First-principles data

According to r²SCAN+rVV10//rev-vdW-DF2, the dissociation of adsorbed SiHCH3 into adsorbed CH3 and SiH on the Si-terminated NbSi2(10-12) surface (remark: not checked against measurements) has an energy change of the surface reaction, each species adsorbed on its own of -0.22 eV.
At the ωB97M-V//ωB97X-D3(BJ) level, the gas-phase dissociative electron attachment e⁻ + TaH2F → TaH2 + F⁻ (remark: not checked against measurements; a ground state's spin is unsure) shows an E_th (thermochemical, 0 K) of 3.56 eV.
At the RPBE//rev-vdW-DF2 level, HCO adsorbed on Mo(110) precovered with 5.3 Br per nm² (1.12 nm² cell) (remark: the same calculation in rev-vdW-DF2 missed its lab check on clean surfaces; the layer rearranges into a higher form than its reference, and a lower one may exist) shows an E_f [CH4(g)/H2O(g)/H2(g) reference] of 1.55 eV and a shift in adsorption energy vs. the clean surface (positive if weaker) of 0.60 eV.
At the B2GP-PLYP-D3(BJ)//ωB97X-D3(BJ) level, the gas-phase electron-impact dissociative ionization e + NFCl → NF⁺ + Cl + 2e (remark: not checked against measurements) shows an E_th (thermochemical, 0 K) of 14.16 eV.
According to CCSD(T)//PBE0-D3(BJ), the gas-phase reaction Pt(MeCp)Me3 + NH3 → Pt(MeCp)Me2(NH2) + CH4 (remark: not checked against measurements) has an enthalpy change of the reaction at 298 K of 21.8 kJ mol⁻¹.
According to r²SCAN+rVV10, a free-standing (100) film of 6 cation layers cut from antipolar orthorhombic (Pbca) ZrO2 (indexed on a 10.1 × 5.3 × 5.1 Å cell, 2×1 cell, bare) (remark: not checked against measurements) has a γ_surf (mean of both faces) of 2.0 J/m^2, an E − E(bulk monoclinic P21/c) of 579.1 meV per cation, a bulk energy of the parent phase with respect to monoclinic P21/c bulk of 21.0 meV per cation and an abs. face-to-face vacuum-level offset of 0.00 eV.
According to rev-vdW-DF2, an adlayer of CHC on Ni/Si-terminated NiSi(010) (axes b < a < c) (1.16 nm² cell) (remark: the surface itself rearranges) has a work function at an adsorbate density of 1.7 nm⁻² of 4.60 eV, a layer-averaged Bader charge of the adsorbates at a surface density of 1.7 nm⁻² of -1.90 e, a work function at an adsorbate density of 3.5 nm⁻² of 4.23 eV, a layer-averaged Bader charge of the adsorbates at a surface density of 3.5 nm⁻² of -1.90 e, a work function at an adsorbate density of 4.3 nm⁻² of 4.19 eV and a layer-averaged Bader charge of the adsorbates at a surface density of 4.3 nm⁻² of -1.97 e.
According to one-shot HSE06 on r²SCAN+rVV10 orbitals and geometries, an unsupported monoclinic θ-Al2O3(100) film (C2/m, 3 cation layers) (bare slab, Miller indices for a 11.8 × 2.9 × 5.6 Å cell) (remark: not checked against measurements) has a γ_surf (mean of both faces) of 1.0 J/m^2, an energy relative to the bulk α (corundum, R-3c) phase of 384.9 meV per cation and an energy of the crystal that it was cut from relative to the bulk α (corundum, R-3c) phase of 45.1 meV per cation.